Compound & Space group & System & Theory & Remark & Result & observed \\
\hline
Si$_3$GeO$_8$ & Immm & - & DFT-LDA & - & energy of mixing from SiO2 and GeO2 in the P42/mnm structure 17.99 meV/atom & - \\
Pb$_5$SnO$_6$ & Pm & two-dimensional crystal, 1 layer thick & r²SCAN+rVV10 & - & calculated band gap 2.70 eV & - \\
Bi2Sb4Se6Te3 & C2/m & sheet, 2 layers & PBE+D3(BJ) & - & cleavage energy 0.41 J/m2 & - \\
CdZnTe$_2$ (100) & Pmn2$_1$ & film thickness 4.5 Å & BLYP+D3(BJ) & - & electron affinity 2.57 eV & - \\
TaNbAl6 & C2/m & (010) surface, 7.7 Å film & optB88-vdW & doubtful: it includes the strain energy of another functional's geometry & surface energy 2.04 J/m2 & - \\
InGa3AlAs5 & Imm2 & - & GGA-PBE & - & lattice constant a 4.120 Å; lattice constant b 4.123 Å; lattice constant c 29.20 Å & - \\
iron & - & (110) thin film, ~11 Å thick & GGA-PBEsol & doubtful & density of states within about 0.2 eV of the Fermi level 1.837 states/eV per atom & - \\
Cd$_3$SeTe$_2$ & C2 & Se$_\text{Te}^{×}$ center, periodic cell with 24 atoms & GGA-PBEsol & - & mean outward shift of the defect site's first shell of neighbours -0.133 Å; largest shift of a host atom 0.141 Å & - \\
Nb$_2$SiN & P4/mmm & - & PET-MAD-S 1.6 (machine-learned potential) & - & volume 13.9 Å³/atom & - \\
Si$_5$GeN$_8$ & Pm & V$_\text{N}^{×}$ center (site 8 of 8), periodic cell with 28 atoms & GGA-PBEsol & - & mean outward shift of the defect site's first shell of neighbours -0.044 Å; largest shift of a host atom 0.050 Å & - \\
ferrous iodide & P$\bar{3}$m1 & - & rev-vdW-DF2 & - & lattice constant a 3.962 Å; lattice constant c 6.708 Å; density 5.640 g/cm³; mean distance to the nearest neighbour 2.803 Å; mean spacing of the layers 6.708 Å & a = 4.04, c = 6.75 Å (CdI2 type), density 5.315 g/cm³ \\
PtPd$_5$Si$_3$ & Cm & V$_\text{Pd}^{×}$ center (site 3 of 3), periodic cell with 27 atoms & GGA-PBEsol & - & density of states within about 0.4 eV of the Fermi level 0.212 states/eV per atom & - \\
NiCuAl$_3$ (11$\bar{2}$0) & P3m1 & film thickness 6.1 Å & GGA-PBEsol & - & work function 4.65 eV & - \\
Sc$_4$CdPb (11$\bar{2}$0) & P$\bar{6}$m2 & film thickness 5.0 Å & GGA-PBE & - & work function 2.83 eV & - \\
PdPtSn$_8$ & C222 & - & GGA-PBEsol & - & energy of formation -0.32 eV/atom & - \\
H4NBr & P-43m & (110) surface, 14.0 Å film & GGA-PBEsol & - & ionization energy 5.63 eV & - \\
Hg2AsI & R3m & - & DFT-LDA & - & volume 31.7 Å³/atom & - \\
NaKCl$_2$ & R$\bar{3}$m & V$_\text{K}^{×}$ center, periodic cell with 28 atoms & GGA-PBE & - & net spin moment of the cell 1 μB; largest spin moment on one atom 0.057 μB & - \\
CdH2O2 & - & F substituting for O in a sheet, 1 in 14 & HSE06+D3(BJ) & doubtful & net spin moment of the cell 0.500 μB; largest spin moment on one atom 0.011 μB & - \\
Fe$_3$Co$_4$Ni$_5$ & Pm & - & EAM (force field) & - & shear modulus (Hill average) 61.99 GPa; Young's modulus (Hill average) 164.8 GPa; Poisson's ratio (Hill average) 0.329 & - \\
ilmenite-type magnesium metasilicate (11$\bar{2}$0) & - & film thickness 7.1 Å & optB88-vdW & - & electron affinity 3.50 eV & - \\
PtAsF & P3m1 & two-dimensional crystal, 1 layer thick & rev-vdW-DF2 & doubtful & electron affinity 4.29 eV & - \\
Nb2AsP & Imm2 & (010) surface, 3.4 Å film & GGA-PBE & - & electron affinity 4.78 eV & - \\
β-cesium chloride (110) & - & film thickness 7.5 Å & HSE06+D3(BJ) & - & ionization energy 6.23 eV & CsCl (Pm-3m): ionisation energy 7.71 eV (photoelectric threshold) \\
InBP$_2$ (11$\bar{2}$0) & R3m & film thickness 7.4 Å & rev-vdW-DF2 & doubtful: it includes the strain energy of another functional's geometry & surface energy 0.27 J/m2 & - \\
PtNiSi & F-43m & (110) surface, 9.7 Å film & MACE-MPA-0 (machine-learned potential) & - & surface energy 1.48 J/m2 & - \\
NiCu$_3$ (110) & Pmmm & film thickness 8.2 Å & GGA-PBEsol & doubtful & density of states within about 0.2 eV of the Fermi level 0.608 states/eV per atom & - \\
SnHfS$_3$ (010) & Pnma & film thickness 3.7 Å & DFT-LDA & - & electron affinity 4.47 eV & - \\
Ga3Al2P5 & R3m & (11-20) surface, 5.8 Å film & HSE06+D3(BJ) & - & ionization energy 6.02 eV & - \\
Cd$_2$ZnSSe$_2$ (010) & Cm & film thickness 4.2 Å & GGA-PBE & - & ionization energy 5.84 eV & - \\
In$_3$AlP$_4$ (010) & Cm & film thickness 10.3 Å & HSE06@PBE & - & electron affinity 3.94 eV & - \\
Sr2GaSbO6 & P4/mbm & neutral Ga vacancy, 40-atom cell & GGA-PBEsol & - & mean outward shift of the defect site's first shell of neighbours 0.109 Å; largest shift of a host atom 0.139 Å & - \\